C17H14O5S (space group P-1)
functional: r2SCAN+rVV10
avg. Bader vol. (C): 10.1 Å3
avg. Bader vol. (H): 6.6 Å3
avg. Bader vol. (O): 16.8 Å3
avg. Bader vol. (S): 5.8 Å3

ZrZnGe2 (space group P4/nmm)
functional: DFT (r2SCAN)
avg. Bader vol. (Zr): 14.5 Å3
avg. Bader vol. (Zn): 14.0 Å3
avg. Bader vol. (Ge): 20.2 Å3

LuMg3Rh4 (space group R-3m)
functional: DFT (r2SCAN)
avg. Bader vol. (Lu): 12.9 Å3
avg. Bader vol. (Mg): 5.3 Å3
avg. Bader vol. (Rh): 24.2 Å3

RuTa4S8 (space group P63/mmc)
functional: DFT (r2SCAN)
avg. Bader vol. (Ru): 14.1 Å3
avg. Bader vol. (Ta): 13.0 Å3
avg. Bader vol. (S): 20.4 Å3

La3SeI7 (space group P3m1)
functional: r2SCAN+rVV10
avg. Bader vol. (La): 23.1 Å3
avg. Bader vol. (Se): 43.5 Å3
avg. Bader vol. (I): 53.5 Å3

TaV2InC2 (space group P63/mmc)
functional: DFT (r2SCAN)
avg. Bader vol. (Ta): 10.7 Å3
avg. Bader vol. (V): 10.3 Å3
avg. Bader vol. (In): 22.3 Å3
avg. Bader vol. (C): 11.4 Å3

C17H17NO2S (space group P-1)
functional: r2SCAN+rVV10
avg. Bader vol. (C): 10.5 Å3
avg. Bader vol. (H): 6.4 Å3
avg. Bader vol. (O): 18.4 Å3
avg. Bader vol. (N): 12.1 Å3
avg. Bader vol. (S): 5.8 Å3

Mg8AuAl2 (space group Immm)
functional: DFT (r2SCAN)
avg. Bader vol. (Mg): 8.1 Å3
avg. Bader vol. (Au): 54.5 Å3
avg. Bader vol. (Al): 53.4 Å3